Simulation summary

Cu(C2H5) adsorbed on Al/Cu-terminated θ-CuAl2(101); rev-vdW-DF2; d_min(Cu–Al), adsorbate Cu to surface Al 2.40 Å; nearest-neighbor distance from adsorbate Cu to surface Cu 2.53 Å; d_min(C–Al), adsorbate C to surface Al 2.07 Å; intra-adsorbate Cu–C bond length 2.34 Å; length of the longest C-H bond within the adsorbed species 1.13 Å; internal C-C bond length of the adsorbate 1.53 Å